First-principles data

Gold on the gallium sublattice at the Ga core of an undissociated 60° perfect dislocation in gallium arsenide GaAs in F4̄3m (Burgers vector 1/2⟨110⟩, line along ⟨110⟩, glide plane (111), core structure: glide set, with a 5/7 ring and a single period, one defect per 16.0 Å of line) was studied in DFT (r2SCAN) (remark: not checked against measurements; includes the potential of a charged line, which depends on the cell), where its (0/-2) transition level above the bulk valence band maximum for the defect at the dislocation core equals 0.36 eV.

Within DFT (r2SCAN), Au_Al at the Sb core of the 30° Shockley partial dislocation in aluminum antimonide AlSb in F4̄3m (Burgers vector 1/6⟨112⟩, line along ⟨110⟩, glide plane (111), core structure: glide set, with its core atoms paired along the line, one defect per 17.5 Å of line) (remark: not checked against measurements; includes the potential of a charged line, which depends on the cell) is found to have a (0/-1) transition level above the bulk valence band maximum for the defect at the dislocation core of 0.48 eV.

Within DFT (r2SCAN), H interstitial at the Al-core 30° Shockley partial dislocation in aluminum arsenide AlAs in F4̄3m (Burgers vector 1/6⟨112⟩, line along ⟨110⟩, glide plane (111), core structure: glide set, with its core atoms paired along the line, one defect per 16.1 Å of line) (remark: not checked against measurements) is found to have an ε(+1/-1) − E_VBM in the bulk of 0.81 eV.

W on Si's site at the C core of the basal 90° Shockley partial in SiC in P63mc (4H polytype, Burgers vector 1/3⟨1-100⟩, line along ⟨11-20⟩, glide plane (0001), core structure: glide set, with the double-period reconstruction, one defect per 12.3 Å of line) was studied in DFT (r2SCAN) (remark: not checked against measurements), where its (0/-1) transition level above the bulk valence band maximum for the defect at the dislocation core equals 1.83 eV, its ε(+2/+1) − E_VBM in the bulk equals 0.76 eV and its ε(+1/0) − E_VBM in the bulk equals 1.34 eV.

Within DFT (r2SCAN), Ca replacing Al at a screw-type threading dislocation with a c-type Burgers vector in aluminum nitride AlN in P6₃mc (b = [0001], u = [0001], lowest-energy core of those found, linear defect density 1/(10.0 Å)) (remark: not checked against measurements) is found to have a (0/-1) transition level above the bulk valence band maximum for the defect at the dislocation core of 1.59 eV, an ε(+1/0) − E_VBM in the bulk of 0.11 eV and an ε(0/-1) − E_VBM in the bulk of 0.57 eV.

Within DFT (r2SCAN), Fe_Zn at the Se core of the 30° Shockley partial dislocation in zinc selenide ZnSe in F4̄3m (Burgers vector 1/6⟨112⟩ on the (111) glide plane, line ∥ ⟨110⟩, lowest core energy found, defect spacing 16.0 Å along the line) (remark: not checked against measurements) is found to have a (+1/0) transition level above the bulk valence band maximum for the defect at the dislocation core of 1.09 eV and an ε(+1/0) − E_VBM in the bulk of 0.43 eV.

Interstitial Mo at the Frank partial of vacancy type in Si in Fd3̄m (Burgers vector 1/3⟨111⟩, line along ⟨110⟩, fault plane (111), core structure: 5/7 ring, with every atom fourfold, one defect per 15.4 Å of line) was studied in DFT (r2SCAN) (remark: not checked against measurements), where its ε(+1/0) − E_VBM in the bulk equals 0.08 eV.